Simulation summary

hybrid DFT (HSE06) predicts that MnSb$_{2}$F$_{12}$ (space group P$\bar{1}$, triclinic) has a calculated least direct gap of 4.64 eV and a calculated band gap with spin-orbit coupling of 4.64 eV.
DFT (r2SCAN) predicts that Y4Pd15Sn (space group P4/mmm) has a mean Bader basin volume (Y) of 13.2 Å³, a mean Bader basin volume (Pd) of 18.0 Å³ and a mean Bader basin volume (Sn) of 15.6 Å³.
DFT (r2SCAN) gives BaCu(CO$_{3}$)F$_{2}$ (space group Pbcm, orthorhombic) a mean electron effective mass of 9.30 m_e.
r2SCAN+U predicts that KTl2V3F12 (space group R-3m) has an electron density of states mass of 4.6 m_e, an effective density of conduction states at 300 K of 2.4e+20 per cm³, a distance to the next conduction band of its spin of 0.18 eV, a distance to the conduction bottom of the other spin of 1.33 eV, a hole mass of 6.0 m_e and a hole density of states mass of 4.9 m_e.